formula; space group; functional; reciprocal of the direction-averaged inverse hole effective mass [m₀]
InAl₃As₄; Amm2; SCAN; 0.215